{"compound": "the gas-phase reaction ZrMe(NMe2)3 → ZrMe(NMe2)2 + NMe2", "method": "r2SCAN-D4//PBE0-D3(BJ)", "remark": "not checked against measurements", "DH_298 (bond dissociation enthalpy) [kJ mol⁻¹]": 350.9}
{"compound": "gas-phase reaction BiH2(OH) → BiH2 + OH", "method": "r2SCAN-D4//PBE0-D3(BJ)", "remark": "not checked against measurements", "DH_298 (bond dissociation enthalpy) [kJ mol⁻¹]": 273.5}
{"compound": "the gas-phase reaction Ta(NH2)5 → Ta(NH2)4 + NH2", "method": "ωB97M(2)//PBE0-D3(BJ)", "remark": "not checked against measurements", "DH_298 (bond dissociation enthalpy) [kJ mol⁻¹]": 356.1}
{"compound": "gas-phase reaction SbH2(vinyl) → SbH2 + vinyl", "method": "ωB97M-V//PBE0-D3(BJ)", "remark": "not checked against measurements", "DH_298 (bond dissociation enthalpy) [kJ mol⁻¹]": 268.4, "ΔG (298 K, 1 bar) [kJ mol⁻¹]": 220, "ΔG (500 K, 1 bar) [kJ mol⁻¹]": 186, "ΔG (700 K, 1 bar) [kJ mol⁻¹]": 154}